Formula, System, Functional, Substitution energy [eV]
m-zirconia, "Ti-on-Zr substitution, site fraction 1/8", DFT (PBEsol), 1.6